## *CH2CH2I → *CH2ICH + *H over W(110)
optB88-vdW//rev-vdW-DF2 results
remark: the same calculation in rev-vdW-DF2 missed its lab check; the path may rise further; only an estimate, as no saddle converged
activation energy from the adsorbed reactant: 0.07 eV

## the reaction CCH2CH2CCCHCHC* → CCH2CH2C* + CCHCHC* on Ir(111)
optB88-vdW//rev-vdW-DF2 results
remark: the same calculation in rev-vdW-DF2 missed its lab check
activation energy from the adsorbed reactant: 1.60 eV

## the reaction Hf(N(CH3)2)(NH2)* → Hf(N(CH3)2)(NH)* + H* on Hf/N-terminated HfN(100)
optB88-vdW//rev-vdW-DF2 results
remark: the same calculation in rev-vdW-DF2 missed its lab check; the program warned about an electronic state; the barrier may be too low, as DFT didn't follow the whole path
activation energy from the adsorbed reactant: 0.85 eV

## *BH2F → *BHF + *H over Ru(0001)
rev-vdW-DF2 results
remark: this method missed its lab check; a bond is so stretched that an adsorbate may be little more than its pieces; a reactant or product has no intact minimum
activation energy from the adsorbed reactant: 0.09 eV

## splitting of an adsorbed H2 molecule into 2 H adatoms on Co(0001)
rev-vdW-DF2 results
remark: this method missed its lab check; a stray imaginary mode, so a lower structure may lie near; it probably has a faster way to split; DFT didn't follow the whole path
activation energy from the adsorbed reactant: 0.29 eV
transition-state energy referenced to the vapour-phase reactant: 0.00 eV

## bond cleavage in Mo(NH)F2* yielding MoNF2* and H* on the Mo/N-terminated (001) facet of β-phase Mo2N
rev-vdW-DF2 results
remark: this method missed its lab check; the barrier may be too low, as DFT didn't follow the whole path
activation energy from the adsorbed reactant: 1.13 eV

## elementary step SiH3N(CH3)2* → SiH2N(CH3)2* + H* on the Si termination of tetragonal MoSi2(112) at 12.1 nm⁻² O precoverage, 1.24 nm² surface supercell
r²SCAN+rVV10//rev-vdW-DF2 results
remark: the same calculation in rev-vdW-DF2 missed its lab check on clean surfaces' barriers; the surface itself rearranges; the layer has a lower arrangement that the search missed; may include a further rebuilding of the surface
activation energy from the adsorbed reactant: 1.53 eV

## cleavage of hydrogen from surface-bound SiH2OH, with SiHOH and H both staying adsorbed, on Mo5Si3(110) terminated by silicon
r²SCAN+rVV10//rev-vdW-DF2 results
remark: the same calculation in rev-vdW-DF2 missed its lab check
activation energy from the adsorbed reactant: 0.58 eV

## surface reaction CHCHCHCC_ads → CHCHCH_ads + C2_ads at the Al-terminated (001) surface of θ-CuAl2
r²SCAN+rVV10//rev-vdW-DF2 results
remark: the same calculation in rev-vdW-DF2 missed its lab check
activation energy from the adsorbed reactant: 1.00 eV

## the reaction cyclo[C(CH2CH3)(O)CHCHCHCH]* → cyclo[C(CH2CH3)(O)CHCCHCH]* + H* on Rh(211)
r²SCAN+rVV10//rev-vdW-DF2 results
remark: the same calculation in rev-vdW-DF2 missed its lab check; the slab's lower magnetic state isn't used
activation energy from the adsorbed reactant: 0.75 eV

## *CH3CH2I → *CH2CH2I + *H over Mo(110)
r²SCAN+rVV10//rev-vdW-DF2 results
remark: the same calculation in rev-vdW-DF2 missed its lab check; the path may rise further; only an estimate, as no saddle converged; further bonds break past the saddle; the top lies below the separated reactants or products
activation energy from the adsorbed reactant: 0.03 eV
transition-state energy referenced to the vapour-phase reactant: -1.52 eV

## decomposition of adsorbed SiClN(C(CH3)(NCH3))(CH3) to adsorbed N,N'-dimethylacetamidinate and adsorbed SiCl over Si-terminated CoSi2(111), Me-amd: N,N'-dimethylacetamidinate
r²SCAN+rVV10//rev-vdW-DF2 results
remark: the same calculation in rev-vdW-DF2 missed its lab check
activation energy from the adsorbed reactant: 1.22 eV

## reaction cyclo[CH2CH2CH2CH2CH]* → cyclo[CH2CH2CH2CHCH]* + H* on N-terminated ε-TaN(10-11)
rev-vdW-DF2 results
remark: this method missed its lab check
activation energy from the adsorbed reactant: 0.33 eV

## the reaction RuO2* → RuO* + O* on Ru/Si-terminated CsCl-type RuSi(110)
RPBE//rev-vdW-DF2 results
remark: the surface itself rearranges; the barrier may be too low, as DFT didn't follow the whole path; the barrier may be far too high, as the path may not begin at the reactant's lowest pose
activation energy from the adsorbed reactant: 1.37 eV

## reaction Al(C2H5)2(Cp)* → Al(C2H5)2* + (Cp)* on Al-terminated Al3Ta(110)
RPBE//rev-vdW-DF2 results
remark: the reactant is unbound in this method, so this means little
activation energy from the adsorbed reactant: 0.08 eV

## CH3CH(CH2)CH3* → CH3CH(CH2)CH2* + H* on Al/Ir-terminated IrAl(110)
optB88-vdW//rev-vdW-DF2 results
remark: the same calculation in rev-vdW-DF2 missed its lab check
activation energy from the adsorbed reactant: 0.59 eV